DFT results

| compound | space group | theory | remark | enthalpy of mixing ΔH_mix from the C2/m end members BaAuO2 and BaAgO2 [meV/atom] |
|---|---|---|---|---|
| Ba2AgAuO4 | C2/m | r²SCAN | doubtful: the cell and its end members may not have kept one structure | 52.29 |